Simulation summary

| formula | system | theory | remark | binding energy (positive if bound) relative to 4 separate atoms of interstitial H 8.5 Å into the Si (Fermi level at mid-gap of Si) [eV] | binding energy (positive if bound) relative to 4 separate atoms of interstitial H 8.5 Å into the Si (Fermi level at the CBM of Si) [eV] |
|---|---|---|---|---|---|
| V_Si + 4 H near the Si3N4/Si(001) interface | located in Si, interface 1 at a distance of 1.2 Å | r2SCAN meta-GGA | one site in one model; includes a wider rearrangement of the stack; the carrier is trapped on other atoms nearby; not checked against measurements | 7.29 | 7.31 |